Calculated properties

r2SCAN+rVV10 run on tetragonal (P42/nmc) ZrO2 with Sc on 6.25% of the cation sites and Ta on 6.25% of the cation sites, stress-free, one quasi-random Zr28Sc2Ta2O64 cell finished: density (ρ) = 6.254 g cm⁻³, effective polar phonon frequency = 200 cm⁻¹
LDA run on polar orthorhombic (Pca21) ZrO2 with Ce on 6.25% of the cation sites, (001) film at -3% biaxial strain, one quasi-random Zr30Ce2O64 cell, lowest unconstrained path found for polarization reversal in 32 formula units (remark: not checked against measurements; the path passes a structure below both polar states) finished: energy barrier for polarization reversal = 30.2 meV per formula unit
one-shot HSE06 on r2SCAN+rVV10 orbitals and geometries run on substrate-free Hf0.5Zr0.5O2 film 6 cation layers thick, cut parallel to the (100) plane of the antipolar Pbca crystal, indices in the a, b, c = 10.0, 5.2, 5.1 Å setting, Hf/Zr alternating plane by plane, adsorbate-free (remark: not checked against measurements) finished: surface energy (mean of both faces) = 1.85 J m-2, energy with respect to the bulk monoclinic (P21/c) phase = 564.7 meV per cation, relative energy of the parent bulk polymorph, referenced to bulk monoclinic P21/c = 54.8 meV per cation
r2SCAN+rVV10 run on bare TiN(100), surface Ti atom (bonded to 5 N, and to N of the adsorbate; 0.1 Å below the adsorbate-free surface's top heavy atom) beside intact adsorbed N2, coverage 0.86 per nm² finished: smallest bond length d(Ti–N) = 2.10 angstrom, length of the longest titanium–nitrogen bond = 2.14 angstrom, bond length between surface Ti and adsorbate N = 2.17 angstrom
transition-state theory on optB88-vdW//r2SCAN+rVV10 (no better than guessing on published processes) run on amorphous Si3N4 with 4.3 NH2 and 4.3 NH per nm² versus amorphous SiO2 with 4.1 OH per nm², initial uptake of dimethylbis(methylcyclopentadienyl)hafnium with no inhibitor, precursor at 10 Pa (remark: r2SCAN+rVV10 missed its lab check on sticking probabilities; first steps on ideal surfaces, not a film's selectivity; one patch of a glass that a learned potential made; the slab has a lower form; this approach missed its lab check on selectivity) finished: log10(R_Si3N4/R_SiO2) for uptake at 150 °C = -7.8, log10(R_Si3N4/R_SiO2) for uptake at 250 °C = -7.6, log10(R_Si3N4/R_SiO2) for uptake at 350 °C = -7.1
r2SCAN on r2SCAN+rVV10 geometries run on non-crystalline Zr2Al2O7, one He atom, site of lowest insertion energy in one supercell, nearest atom of the unperturbed glass 2.29 Å from its center, tightest contact He–O 2.38 Å (remark: not checked against measurements; a learned potential made the glass) finished: insertion energy (from the gas phase, negative when bound) = 0.27 eV
RPBE//r2SCAN+rVV10 run on bare Cu(111), inhibitor layer of benzoic acid (bound by PhCOOH → C7H5O2* + ½ H2), 1.48 nm² cell (remark: r2SCAN+rVV10 missed its lab check on layers' densities and losses) finished: coverage at saturation, defined by site exhaustion or by further molecules gaining over 0.6 eV less than the first = 4.0 molecules per nm²
PBEsol (partly with r2SCAN force constants) + T-matrix and Boltzmann transport run on zinc-blende GaP (F-43m), point defect Sb_{P}, electrically neutral, 1x10^20 defects/cc (remark: the same calculation in r2SCAN missed its lab check) finished: lattice thermal conductivity κL at 300 K in the mass-only approximation for defect scattering = 43.3 W/m-K, lattice thermal conductivity κL at 300 K including only the force-constant perturbation of the defect = 74.7 W/m-K
PBEsol on HSE06 geometries run on 4H-SiC (P63mc), point defect Fe_{Si}, 4H polytype, charge +2, spin 1, on the hexagonal site of Si, about C3v symmetry, nucleus: Si with 4 C at 1.87 to 1.93 Å, 3.11 Å from the atom with the most spin, mean of 3 alike (remark: may be spin-contaminated; the isotropic part lacks core polarization) finished: ²⁹Si isotropic hyperfine coupling constant = -3.01 MHz, A_dip(²⁹Si) (A∥ = A_iso + 2A_dip) = -1.56 MHz
r2SCAN run on amorphous InGaZnO4, O atom (bonded to 2 Ga and 1 Zn; to 2 Ga and 2 Zn without the defect; 2.68 Å from the defect) at an O vacancy (charge +2; the missing O was bonded to 1 In and 2 Ga; nearest metals Ga at 1.9 Å, Ga at 2.2 Å, In at 2.3 Å, Zn at 2.8 Å and Zn at 2.9 Å) (remark: such values missed their lab check; a learned potential made the glass) finished: NQCC C_Q for ¹⁷O = 5.30 MHz, electric-field-gradient (EFG) asymmetry η = 0.56
transition-state theory on rev-vdW-DF2//r2SCAN+rVV10 run on hydroxylated (-111) surface of monoclinic ZrO2, with 4.5 bridging OH groups per nm², ethanol adsorbed, 10 Pa gas pressure, 1.33 nm² cell (remark: not checked against measurements; includes a rearrangement of the surface) finished: log₁₀ of the equilibrium fractional surface coverage of the undissociated molecule at 250 °C, reactions excluded = -1.4
r2SCAN run on interstitial H in amorphous In-Ga-Zn oxide (In:Ga:Zn = 3:2:1), charge +1, as a hydroxyl whose O is bonded to Ga at 1.99 Å, In at 2.25 Å, In at 2.28 Å, with the next O 1.63 Å from H (remark: a learned potential made the glass; this method's wavenumbers just missed their lab check) finished: harmonic O-H stretching frequency = 2904 cm⁻¹, d(O–H) = 1.008 angstrom, net atomic charge of H from Bader analysis = 0.63 e
r2SCAN on r2SCAN+rVV10 geometries run on Fe in place of Ti paired with a vacancy of O at the head-to-tail 90° domain wall on (101) in tetragonal PbTiO3, charge +1, defect at (0.5, 0.5, 0.5) and (0, 0.5, 0.5) of the non-polar parent's cell, one defect per 89 Å² of wall (remark: not checked against measurements; a lower bound) finished: Eb of the pristine domain wall (same wall area) = 0.047 eV
optB88-vdW//r2SCAN+rVV10 run on bare Co(0001) slab, reaction Hf(NMe2)4 → C8H23HfN4* + H* (by C-H scission; Hf(NMe2)4 = tetrakis(dimethylamido)hafnium) at a full inhibitor layer of 3-hexyne (bound by hexyne → C6H9* + ½ H2; 3.4 per nm²), surface cell area 1.47 nm² (remark: not checked against measurements; a higher saddle may lie on the way) finished: ETS relative to the separated reactants = 1.33 eV, energy barrier with respect to the adsorbed state = 2.29 eV
transition-state theory on optB88-vdW//r2SCAN+rVV10 run on amorphous HfO2 with 6.7 OH/nm², reaction O-H* + MoO2Cl2 → O-MoO2Cl* + HCl at a full inhibitor layer of 3-hexyne (bound by hexyne + H* → C6H11*; 2.5 per nm²), 10 Pa gas pressure, 1.19 nm² cell (remark: not checked against measurements; an unconfirmed saddle; one patch of a glass that a learned potential made; with estimated vibrations) finished: Arrhenius activation energy referenced to the adsorbed state at 400 °C = 0.55 eV, decadic logarithm of the rate coefficient in s⁻¹ for reaction out of the adsorbed state at 400 °C = 7.7, lg of the reactive collision probability at the surface at 400 °C = -6.1
optB86b-vdW run on a 3-layer stack of WSi2N4 in AbBcBbA BcCaCcB AbBcBbA stacking, sites lettered from the bottom, anions in capitals (remark: not checked against measurements) finished: change in average atomic-site electrostatic potential from layer 1 to layer 2 (numbered from the bottom up) = 138.4 mV, change in average atomic-site electrostatic potential from layer 2 to layer 3 (numbered from the bottom up) = -138.4 mV
r2SCAN run on W4N (amorphous), non-spin-polarized (remark: not checked against measurements; a learned potential made the glass) finished: mass per unit volume = 17.42 g cm⁻³, density of states at the Fermi level = 0.53 states/(eV atom)
ωB97X-D3(BJ) run on gas-phase reaction Si(CH3)3(NHSi(CH3)3) + SiH(NH2)3 → SiH(CH3)3 + Si(CH3)3(NHSi(NH2)3), second reactant: a molecular model of a hydride on nitride; surface modeled: silicon nitride finished: length of the reacting Si–N bond in the first reactant = 1.73 angstrom, first-reactant Mayer bond order for the Si–N bond that undergoes reaction = 1.08, net atomic charge on the first reactant's reaction-site Si from Hirshfeld population analysis = 0.42 e, separation between the Si and H atoms of the second reactant's reacting bond = 1.49 angstrom, Mayer bond order of the second reactant's reacting silicon–hydrogen bond = 0.95, net atomic charge of Si in the second reactant from Hirshfeld analysis = 0.42 e
RPBE-D3//r2SCAN+rVV10 run on PH3 adsorbed on amorphous Si3N4 with 4.3 NH2 and 4.3 NH per nm², coverage 0.86 per nm², intact (remark: not checked against measurements; one small patch, and a learned potential made the glass; the surface is metastable, as it has a lower form) finished: adsorption energy (negative if bound) = -0.35 eV
rev-vdW-DF2 run on CH3C(O)CHC(CH2)O* → CH2C(O)CHC(CH2)O* + H* on Rh(211) (remark: not checked against measurements) finished: energy change of the surface reaction, each species adsorbed on its own = -0.23 eV
HSE06 on r2SCAN geometries run on amorphous In-Ga-Zn oxide (In:Ga:Zn = 1:1:4), Zn atom (bonded to 4 O; 3.73 Å from the defect) (the lower in coupling of 2 such) at an O vacancy holding one H (charge +1; as H on metal; the missing O was bonded to 4 Zn; nearest metals Zn at 2.0 Å, Zn at 2.0 Å, Zn at 2.0 Å, Zn at 3.0 Å and Zn at 3.4 Å) (remark: such values missed their lab check; a learned potential made the glass) finished: C_Q (e²qQ/h) of ⁶⁷Zn = -33.1 MHz
RPBE on rescaled rev-vdW-DF2 geometries run on Sb in place of one Pd atom 2.3 Å below the Pd(111) surface (remark: the same calculation in rev-vdW-DF2 missed its lab check on pure metals) finished: formation energy of substitutional Sb at the Pd site relative to SbH3(g) − 3/2 H2(g) and Pd(s) = -3.02 eV, E_seg (vs. equivalent site 4.5 Å deep, negative when this site is preferred) = -0.10 eV
LAK on r2SCAN geometries run on amorphous In-Ga-Zn oxide (In:Ga:Zn = 2:1:3), H on metal at an O vacancy holding one H (charge -1; with two electrons trapped on metals) (remark: such values missed their lab check, which had only other elements; a learned potential made the glass; some sites may ionize in a larger cell; some sites include a lasting rearrangement of the glass; most sites are probably less stable than at charge +1) finished: ²H nuclear quadrupole coupling constant C_Q (mean absolute value, 6 sites) = 0.066 MHz, ²H C_Q magnitude (min. of 6 sites) = 0.054 MHz, largest absolute ²H quadrupole coupling constant C_Q among 6 sites = 0.078 MHz, site-to-site variation in the absolute ²H quadrupole coupling constant C_Q (1σ, 6 sites) = 0.008 MHz
PBE0-D3(BJ) on r2SCAN+rVV10 geometries run on amorphous SiBCN with 8 at.% H (Si28B24N54C8H10 model), reaction B-N + H2O → B-OH + H-N of one molecule with one B-N bond, for one 1.45 Å bond chosen for a low-energy transition state, attacked B bonded to 3 N, leaving N bonded to 1 H and 2 B at 104° and 118° to that bond (remark: barely checked against measurements; the glass is a bond-switching model; other bonds change too; this glass's gap and easiest reactions may be those of defects; probably about 0.2 eV too low, to judge by coupled cluster on molecules; includes the molecule's move from another atom, where it may react more easily; the attacked bond doesn't fully break) finished: reaction barrier measured from the molecule's most stable state beside the bond = 0.95 eV